Computed values

RbK3Cl8F4 (I4/mmm) by HSE06 => E_mix (ref. RbCl2F and KCl2F, both P4/mmm) 1.349 meV atom⁻¹